Calculated properties

Calculations on CdMg4S2Se3 [R3m] with r²SCAN yield a frequency of the lowest Γ-point optical mode (negative values denote imaginary frequencies) of 33.76 1/cm, an ε∞ (isotropic average) of 4.370, an isotropically averaged refractive index n(λ → ∞) of 2.091 and a ne − no of -0.008.

With GFN1-xTB (tight binding), we obtain for Al₃P₂As [Imm2] a frequency of the lowest Γ-point optical mode (negative values denote imaginary frequencies) of 87.78 1/cm.

With BEEF-vdW, we obtain for MgCuZnCdSe4 [I-4] a N(E) within ~0.4 eV of EF of 0.649 states/eV per atom and an alloy formation enthalpy from the I-42m parent compounds MgCuZn₂Se₄ and MgCuCd₂Se₄ of 0.486 meV/atom.

With LDA+U, we obtain for VLuYAsO₈ [I-4m2] a shear modulus (VRH average) of 59.58 GPa, a Hill-averaged Young's modulus of 158.5 GPa, an elastic stiffness constant C11 of 280.2 GPa, an elastic stiffness constant C12 of 54.81 GPa, an elastic stiffness constant C13 of 100.7 GPa and an elastic stiffness constant C33 of 346.6 GPa.